Simulation summary

tetragonal Au8Cu in I4/mmm, (001) facet, 7.9 Å thick film by r2SCAN+D3(BJ) → DOS within ~0.2 eV of EF 0.307 states/eV per atom
orthorhombic dichromium boride (Cr2B) in Fddd, (010) facet, 7.3 Å thick film by DFT-r2SCAN → DOS within ~0.2 eV of EF 1.021 states/eV per atom
tetragonal WIr in P4/mmm, (110) facet, 7.8 Å thick film by WC → DOS within ~0.2 eV of EF 0.963 states/eV per atom
tetragonal Pt2CuAl in I4/mmm, (100) facet, 6.0 Å thick film by SOGGA → DOS within ~0.2 eV of EF 0.356 states/eV per atom
inverse Heusler Fe2CoSi by BEEF-vdW → DOS within ~0.2 eV of EF 0.383 states/eV per atom, Fermi-surface average of vF 4.255 10⁵ m/s, DOS spin polarization near EF 52.29 %, largest atomic spin magnetic moment 2.635 Bohr magnetons
hexagonal SrPdP in P-6m2, (11-20) facet, 10.2 Å thick film by DFT-r2SCAN → DOS within ~0.2 eV of EF 0.547 states/eV per atom
B1 thorium monocarbide, (001) facet, 10.6 Å thick film by r2SCAN+SOC → DOS within ~0.2 eV of EF 0.248 states/eV per atom
Zr2MnRh, slab model of the (110) surface, about 11 Å thick, with nickel in place of the outermost manganese by HSE12 → DOS within ~0.2 eV of EF 0.282 states/eV per atom
trigonal BaLaAl2Ge2 in P-3m1 by DFT-HSE06 → DOS within ~0.2 eV of EF 0.338 states/eV per atom
monoclinic InSn3Bi in P2_1/m, (010) facet, 8.0 Å thick film by DFT-r2SCAN (remark: doubtful: the cells may differ in a second way, such as a distortion that only some of them made, so their differences needn't come from the stated change) → DOS within ~0.2 eV of EF 0.350 states/eV per atom
cubic ErAg2In in Fm-3m, (110) facet, 4.9 Å thick film by r2SCAN+SOC → DOS within ~0.2 eV of EF 1.064 states/eV per atom, largest atomic spin magnetic moment 2.513 Bohr magnetons, largest magnitude of the atomic orbital moment μL 1.171 Bohr magnetons
tetragonal YIr4Ga6 in I-42m, (001) facet, 13.8 Å thick film by DFT (LDA) → DOS within ~0.2 eV of EF 0.542 states/eV per atom
tetragonal CaLa4Au5 in P4/mmm, (101) facet, 10.8 Å thick film by r2SCAN+SOC → DOS within ~0.2 eV of EF 0.803 states/eV per atom
CaPtP in P-6m2, (11-20) surface, 22.1 Å film by v2-sregTM → DOS within ~0.2 eV of EF 0.476 states/eV per atom
orthorhombic LaYPt2 in Amm2, (010) facet, 7.6 Å thick film by DFT-HSE06 → DOS within ~0.2 eV of EF 0.575 states/eV per atom
cubic PdNi4S8 in F-43m, (001) facet, 9.4 Å thick film by WC → DOS within ~0.2 eV of EF 0.550 states/eV per atom
orthorhombic Ag2AsSe3 in Imm2, (010) facet, 12.0 Å thick film by DFT (LDA) → DOS within ~0.2 eV of EF 0.444 states/eV per atom
rhombohedral SrMgAgZn in R3m, (11-20) facet, 7.0 Å thick film by WC → DOS within ~0.2 eV of EF 0.447 states/eV per atom
Ir7Rh3 in C2/m, (110) surface, 11.0 Å film by DFT-HSE06 → DOS within ~0.2 eV of EF 0.884 states/eV per atom
Nb2WS6 in C2/m, sheet, 1 layer by DFT (LDA) (remark: doubtful) → DOS within ~0.2 eV of EF 0.369 states/eV per atom
cubic TiTaMoRh in F-43m, (110) facet, 6.6 Å thick film by DFT-HSE06 → DOS within ~0.2 eV of EF 0.552 states/eV per atom
aluminum (Al), slab model of the (10-11) surface, film thickness ~11 Å by DFT-PBEsol → DOS within ~0.2 eV of EF 0.482 states/eV per atom
monoclinic Hf2Ta3VC6 in C2/m, (100) facet, 9.4 Å thick film by r2SCAN+SOC → DOS within ~0.2 eV of EF 0.419 states/eV per atom
L12 TmPt3, (111) facet, 4.7 Å thick film by DFT-PBEsol (remark: doubtful) → DOS within ~0.2 eV of EF 3.058 states/eV per atom